- cubic IrSn₂ (space group Fm3̄m, No. 225): vdW-DF-cx average DOS within approximately ±0.4 eV of the Fermi level 0.454 states/eV per atom
- Pt₅Ni, slab model of the (010) surface, thickness ≈ 12 Å: DFT (PBEsol) cell length a 3.855 angstrom, cell length b 3.860 angstrom, mean NN distance 2.664 angstrom, geometric thickness (center to center of the outermost atoms) 9.460 angstrom